First-principles data

Compound  Case  Theory  CQ(¹⁴N) [MHz]  Electric field gradient asymmetry parameter  Voronoi spin population of the atom [electrons]  l = 0 projected spin population in the atom's PAW sphere [electrons]  net p-electron spin within the atom's projector augmented-wave sphere [electrons]
AlN  Hf on the Al site (HfAl), charge 0, spin 1/2, about Cs symmetry, nucleus: N with 3 Al at 1.87 to 1.90 Å and 1 Hf at 2.10 Å, 2.1 Å from the atom with the most spin  HSE  -0.62  0.79  0.049  0.001  0.009